Simulation summary

Na2Si3O7·H2O (P21/c)
functional: r²SCAN+rVV10
mass per unit volume: 2.40 g/cc
formation energy ΔEcp relative to the most competing phases: 8 meV per atom
cohesive energy (E_coh): 5.42 eV/atom

monoclinic CaCoF5 (C2/c, no. 15)
functional: r²SCAN+U
magnetic moment per atom: 0.0 μ_B/atom